DFT results

Calculations on Mn5CuSe6 (R-3, rhombohedral) with MACE-MPA-0 (machine-learned potential) (remark: not the ground state) yield a frequency of the lowest Γ-point optical mode (negative values denote imaginary frequencies) of 36.22 1/cm.